First-principles data

[DD-RSH-CAM] cubic Sc₂O₃ (Ia-3, #206), interstitial Co atom: r_min(Co–O), charge state q = -2 = 1.87 Å, r_min(Co–O), charge state q = -3 = 1.78 Å